Task: estimate the transition-state theory on rev-vdW-DF2//r²SCAN+rVV10 result for the reaction SiMe2Cl2 → SiMe2Cl* + Cl* (with one of the surface's OH pulled off it and onto the Si in the product's settled form, so that the unit has no bond to the surface; SiMe2Cl2 = dichlorodimethylsilane) on a-Al2O3 (7.2 OH/nm²) (1.11 nm² cell, gas at 10 Pa) (remark: this method missed its lab check on sticking probabilities; a lower path may exist; one patch of a glass that a learned potential made; the slab has a lower form; with estimated vibrations).
Answer: common logarithm of the forward reaction rate coefficient (per second, from the adsorbed state) at 250 °C 1.7

Task: estimate the transition-state theory on optB88-vdW//r²SCAN+rVV10 result for the reaction [C6H6N]* + MoCl5 → Cl* + [C6H6N]MoCl4 at a full inhibitor layer of aniline (bound by aniline + OH* → C6H6N* + H2O; 3.3 per nm²), less one molecule per cell, on La2O3(0001) (hexagonal, hydroxylated, 10.0 OH/nm²) (1.20 nm² cell, gas at 10 Pa) (remark: not checked against measurements; the adsorbed precursor is ionized, so this holds only at about one per cell; the slab has a lower form; the surface has many forms, and lower ones may exist; with estimated vibrations).
Answer: common logarithm of the forward reaction rate coefficient (per second, from the adsorbed state) at 400 °C 9.7

Q: What does transition-state theory on rev-vdW-DF2//r²SCAN+rVV10 give for the reaction Ru(tmm)(CO)3 → Ru(tmm)(CO)2* + CO (Ru(tmm)(CO)3 = tricarbonyl(trimethylenemethane)ruthenium) at a full inhibitor layer of butanethiol (bound by BuSH + OH* → C4H9S* + H2O; 5.7 per nm²) on wurtzite CoO(0001) with 5.7 bridging OH per nm² (a model of cobalt's native oxide) (1.40 nm² cell, gas at 10 Pa) (remark: not checked against measurements; a structure isn't fully relaxed; from a constrained structure, not a true saddle; this method nearly closes the oxide's gap; with estimated vibrations)?
A: The common logarithm of the forward reaction rate coefficient (per second, from the adsorbed state) at 250 °C is -59.1.

Task: estimate the transition-state theory on optB88-vdW//r²SCAN+rVV10 result for the reaction N-H* + Ru(PhEt)(Et-chd) → N-Ru(Et-chd)(PhEt·H)* (Ru(PhEt)(Et-chd) = (1-ethyl-1,4-cyclohexadiene)(ethylbenzene)ruthenium) on amorphous Si3N4 with 4.3 F and 4.3 NH per nm² (1.16 nm² cell, gas at 10 Pa) (remark: r2SCAN+rVV10 missed its lab check on sticking probabilities; a higher saddle may lie on the way; a lower path may exist; crowded by its periodic images; its edge-sharing tetrahedra may be unusually reactive; one patch of a glass that a learned potential made; the slab has a lower form; with estimated vibrations).
Answer: common logarithm of the forward reaction rate coefficient (per second, from the adsorbed state) at 250 °C -6.9

Q: What does transition-state theory on ωB97M-V//r²SCAN+rVV10 give for the reaction O-H* + Ru(EtCp)2 → O-Ru(EtCp)* + EtCpH (Ru(EtCp)2 = bis(ethylcyclopentadienyl)ruthenium) at a full inhibitor layer of (dimethylamino)trimethylsilane (bound by SiMe3(NMe2) + H* → SiC3H9* + C2H7N; 2.5 per nm²) on amorphous Si2N2O with 1.7 NH2, 3.4 OH and 3.4 NH per nm² (1.18 nm² cell, gas at 10 Pa) (remark: not checked against measurements; from a constrained structure, not a true saddle; its edge-sharing tetrahedra may be unusually reactive; one patch of a glass that a learned potential made; the slab has a lower form; with estimated vibrations)?
A: The common logarithm of the forward reaction rate coefficient (per second, from the adsorbed state) at 250 °C is -34.4.

Task: estimate the transition-state theory on rev-vdW-DF2//r²SCAN+rVV10 result for the reaction MoCl5 → MoCl4* + Cl* at a full inhibitor layer of (dimethylamino)dimethyl(3,3,3-trifluoropropyl)silane (bound by SiMe2(C2H4CF3)(NMe2) → SiC6H13NF3* + CH3*; 1.3 per nm²), less one molecule per cell, on clean W(110) surface (1.48 nm² cell, gas at 10 Pa) (remark: not checked against measurements; a higher saddle may lie on the way; an unconfirmed saddle; with estimated vibrations).
Answer: common logarithm of the forward reaction rate coefficient (per second, from the adsorbed state) at 400 °C 11.1

Task: estimate the transition-state theory on optB88-vdW//r²SCAN+rVV10 result for the reaction Mo(cht)(CO)2* + H2 → Mo(cht)(CO)(H2)* + CO (with further changes of bonds) on amorphous HfO2 at an OH density of 6.7 per nm² with adsorbed Mo(cht)(CO)2*, formed by loss of CO from Mo(cht)(CO)3 (1.19 nm² cell, gas at 10 Pa) (remark: not checked against measurements; a higher saddle may lie on the way; a lower path may exist; one patch of a glass that a learned potential made; the precursor's own reaction is doubtful; the reference surface relaxed to a lower form; the surface rearranged as it relaxed; with estimated vibrations).
Answer: common logarithm of the forward reaction rate coefficient (per second, from the adsorbed state) at 250 °C -13.7

Q: What does transition-state theory on rev-vdW-DF2//r²SCAN+rVV10 give for the reaction Cl* + Si3H8 → SiH3* + SiH2(SiH3)Cl on Si0.5Ge0.5(100)-2×1 surface with one chlorine atom bonded to each end of every dimer (1.22 nm² cell, gas at 10 Pa) (remark: this method missed its lab check on sticking probabilities; a lower path may exist; one random arrangement of the alloy; with estimated vibrations)?
A: The common logarithm of the forward reaction rate coefficient (per second, from the adsorbed state) at 250 °C is -5.6.